Calculated properties

When a C atom (bonded to 3 H and Si; one of 3 alike) of intact adsorbed SiMe3(NMe2) on bare CoSi2(111), ending in a Si-Co-Si trilayer (coverage 0.91 per nm²) is calculated with r2SCAN on r2SCAN+rVV10 geometries, the Bader charge on C in the ground state is -0.75 e and the initial-state C 1s CLS range over like atoms (max − min) is 0.34 eV.
When an In atom (bonded to 6 O and 1 H; to 6 O without the defect; 1.98 Å from the defect) at interstitial H (charge -1; as H on metal; nearest metals Zn at 1.6 Å, In at 2.0 Å, In at 2.4 Å, Zn at 2.8 Å and Ga at 3.7 Å) in amorphous 2:1:1 indium-gallium-zinc oxide is calculated with r2SCAN meta-GGA (remark: not checked against measurements; a learned potential made the glass; usually not the lowest form at this charge; includes a lasting rearrangement of the glass; without the cell's charged background, about 0.2 eV higher per unit of positive charge; with the core hole its sign may differ), the ΔE_B(In 1s, initial state) with respect to the pristine-film In average is 0.42 eV and the In 1s BE shift (initial state only, same atom, defective minus pristine) is 0.34 eV.
We ran r2SCAN meta-GGA on interstitial O in amorphous In-Ga-Zn oxide (In:Ga:Zn = 5:1:3) (at a site where it rests at charge 0 as a peroxide ion, with O bonded to Zn at 2.02 Å, Zn at 2.10 Å, In at 2.23 Å, and O bonded to Zn at 2.00 Å, In at 2.31 Å) (remark: a learned potential made the glass; not checked against measurements, and a related check on crystals missed; one site in one model) and found that its charge-state transition level (0/-2) referenced to the VBM is 0.37 eV.
We ran HSE06 hybrid DFT on a Cl-for-C substitution (Cl(C)) in 4H-silicon carbide (on the hexagonal site of C, net spin 0 μB at charge +1 and 1 μB at charge 0) (remark: the spin is unsure; a lower electronic state was found; the carrier changes its orbital on the way; such barriers missed their lab check, and real ones can be far lower) and found that its Marcus electron-capture barrier, q = +1 is 0.00 eV and its ΔE_b for h⁺ capture (Marcus), initial charge state 0 is 1.43 eV.
We ran PBEsol on rescaled r2SCAN geometries on a free-standing 0.95 nm diameter [110] nanowire of tetragonal molybdenum disilicide in #139 (24 atoms per repeat, as Mo8Si16, 300 K, current along the wire) (remark: not checked against measurements; partly reconstructed from the ideal cut; functionals differ widely on its moments; the k-mesh may miscount a channel) and found that its ballistic conductance is 3.90 G₀, its Sharvin conductance per unit cross section G_Sh/A is 0.429 ×10¹⁵ S/m², its bulk-normalized ballistic conductance per area is 3.52 and its electrical conductivity normalized to the bulk value for the same constant relaxation time is 1.40.
We ran r2SCAN+rVV10//rev-vdW-DF2 on CH2NH2* -> CH2NH* + H* on RhSi(011) with the MnP structure, Si-terminated, in the b < a < c setting (remark: the same calculation in rev-vdW-DF2 missed its lab check) and found that its forward barrier E_a,fwd, referenced to the adsorbed reactant is 1.03 eV.
We ran r2SCAN+rVV10//rev-vdW-DF2 on Mo(CH2CHCH2)(CO)(ads) → Mo(CO)(ads) + CH2CHCH2(ads) on Mo(111) (remark: the same calculation in rev-vdW-DF2 missed its lab check; the saddle has no imaginary mode on a rigid slab; DFT didn't follow the whole path) and found that its forward barrier E_a,fwd, referenced to the adsorbed reactant is 0.66 eV.
When an O monovacancy paired with the H interstitial (V(O)–H(i)) in sapphire (alumina) (charge -1, atom: Al with 1 H at 1.78 Å and 4 O at 1.92 to 2.14 Å, 1.4 Å from the defect) is calculated with r2SCAN meta-GGA, the ground-state Bader charge of Al is 1.34 e and the Bader charge difference Δq of Al (defective minus pristine crystal) is -1.17 e.
We ran r2SCAN meta-GGA on Sn on Si's site at the 90° Shockley partial in cubic silicon in #227 (Burgers vector 1/6⟨112⟩, line along ⟨110⟩, glide plane (111), core structure: glide set, with the double-period reconstruction, one defect per 15.4 Å of line) (remark: this method missed its lab check) and found that its binding energy to the dislocation in charge state 0 (positive = attractive) is 0.50 eV.
We ran scalar-relativistic r2SCAN on an isolated pair of neutral Al and Pd atoms (lowest electronic state found, classical scattering by the repulsive part of the potential, Al striking Pd at rest, by laboratory energy) (remark: not checked against measurements) and found that its nuclear stopping cross-section S_n(E) at E = 125 eV is 145 eV Å², its nuclear stopping cross-section S_n(E) at E = 376 eV is 268 eV Å², its nuclear stopping cross-section S_n(E) at E = 1254 eV is 446 eV Å² and its nuclear stopping cross-section S_n(E) at E = 3761 eV is 641 eV Å².
We ran r2SCAN ΔSCF on B on Al's site next to C on N's site in wurtzite AlN in P63mc (charge -1, atom: C with 1 B at 1.63 Å and 3 Al at 1.94 to 1.95 Å, part of the defect) (remark: such values missed their lab check) and found that its C 1s binding energy minus that of carbon substituting for nitrogen in charge state -1 is 0.50 eV, its initial-state term of ΔE_B(C 1s) (reference: C on the N site, defect charge -1) is 0.48 eV and its final-state relaxation contribution to the C 1s BE shift (reference: C on the N sublattice at charge -1) is 0.02 eV.
When an In atom (bonded to 6 O; 3.70 Å from the defect) at interstitial H (charge -1; as a hydroxyl; nearest metals Zn at 2.5 Å, In at 2.6 Å, In at 2.7 Å, In at 3.4 Å and In at 3.6 Å) in amorphous 10:1:1 indium-gallium-zinc oxide is calculated with r2SCAN meta-GGA (remark: not checked against measurements; a learned potential made the glass; it may ionize in a larger cell; metals trap two of the electrons, and in HSE06 such forms are almost never as stable as charge +1; includes a lasting rearrangement of the glass; without the cell's charged background, about 0.2 eV higher per unit of positive charge; with the core hole its sign may differ), the ΔE_B(In 1s, initial state) with respect to the pristine-film In average is -0.26 eV and the In 1s BE shift (initial state only, same atom, defective minus pristine) is -0.12 eV.
We ran binary-encounter-Bethe (BEB) theory on Hartree-Fock orbitals with an ωB97M-V threshold on gaseous CoCl2(NH3) (name: amminedichlorocobalt) (remark: not checked against measurements; Hartree-Fock's electronic state may differ from DFT's) and found that its k_iz (Maxwellian, T_e = 2 eV) is 3.2e-16 m³/s, its k_iz (Maxwellian, T_e = 3 eV) is 2.7e-15 m³/s, its k_iz (Maxwellian, T_e = 5 eV) is 1.7e-14 m³/s and its k_iz (Maxwellian, T_e = 10 eV) is 8.7e-14 m³/s.
When an O atom (bonded to 2 Ga and 1 Zn; 3.26 Å from the defect) at interstitial H (charge -1; as H on metal; nearest metals Ga at 1.6 Å, Ga at 2.2 Å, Ga at 3.0 Å, Zn at 3.1 Å and Zn at 3.3 Å) in amorphous gallium-zinc oxide (1:1 Ga:Zn) is calculated with r2SCAN meta-GGA (remark: not checked against measurements; a learned potential made the glass; usually not the lowest form at this charge; without the cell's charged background, about 0.2 eV higher per unit of positive charge; with the core hole its sign may differ), the ΔE_B(O 1s, initial state) with respect to the pristine-film O average is -0.08 eV and the O 1s BE shift (initial state only, same atom, defective minus pristine) is 0.01 eV.
When the reaction AlH(CH3)2F* → AlH(CH3)F* + CH3* on Al/Ir-terminated IrAl(110) is calculated with harmonic transition-state theory on RPBE//rev-vdW-DF2 (remark: a bond is so stretched that an adsorbate may be little more than its pieces), the log10 of the forward rate constant in s⁻¹ at 200 °C is 11.1, the log10 of the forward rate constant in s⁻¹ at 300 °C is 11.5, the log10 of the forward rate constant in s⁻¹ at 400 °C is 11.8 and the log10 of the reverse reaction rate per site in s⁻¹ at unit coverages and 300 °C is 6.1.
We ran ωB97M-V/SMD//B3LYP-D4 with 12 explicit outer waters and a learned potential's vibrations on the aqueous conversion of [Sn(C5H7O2)(H2O)2]⁺ (seesaw, singlet, ligand bound by 2 carbonyl O) to [Sn(C5H7O2)(H2O)3]⁺ (square pyramidal, singlet, ligand bound by 2 carbonyl O) (balanced by liquid water; ligand, in any protonation state: acetylacetonate) (remark: not checked against measurements; unsure by about 10 kJ/mol) and found that its standard-state Gibbs free energy change (25 °C) is 4.0 kJ/mol.